First-principles data

We ran DD-r2SCANH with spin-orbit coupling on scheelite-type silver pertechnetate and found that its excess of the least direct gap over the band gap by DD-r2SCANH is 0.17 eV.

We ran DD-r2SCANH with spin-orbit coupling on K2SiTe4Zn (C2) and found that its excess of the least direct gap over the band gap by DD-r2SCANH is 0.50 eV.

We ran DD-r2SCANH with spin-orbit coupling on BiCuO8W2 (P-1) and found that its excess of the least direct gap over the band gap by DD-r2SCANH is 0.00 eV.

We ran DD-r2SCANH with spin-orbit coupling on Ge2N3Na (Cmc2_1) and found that its excess of the least direct gap over the band gap by DD-r2SCANH is 0.13 eV.

We ran DD-r2SCANH with spin-orbit coupling on BCd2O6Ta (Cmcm) and found that its excess of the least direct gap over the band gap by DD-r2SCANH is 0.07 eV.

We ran DD-r2SCANH with spin-orbit coupling on matlockite-type bismuth(III) oxyiodide and found that its excess of the least direct gap over the band gap by DD-r2SCANH is 0.07 eV.

We ran DD-r2SCANH with spin-orbit coupling on Na3PSe4 (P-421c) and found that its excess of the least direct gap over the band gap by DD-r2SCANH is 0.00 eV.

When thallium(I) hexafluoroarsenate (R-3m) is calculated with DD-r2SCANH with spin-orbit coupling, the excess of the least direct gap over the band gap by DD-r2SCANH is 0.17 eV.

We ran DD-r2SCANH on Li4(PO4)F (P21) and found that its excess of the least direct gap over the band gap by DD-r2SCANH is 0.09 eV.

When AlLu3O6 (R3) is calculated with DD-r2SCANH with spin-orbit coupling, the excess of the least direct gap over the band gap by DD-r2SCANH is 0.03 eV.

When Cs2O9Te3Ti (P6_3/m) is calculated with DD-r2SCANH with spin-orbit coupling, the excess of the least direct gap over the band gap by DD-r2SCANH is 0.12 eV.

When CdLi2S4Si (I-4) is calculated with DD-r2SCANH with spin-orbit coupling, the excess of the least direct gap over the band gap by DD-r2SCANH is 0.12 eV.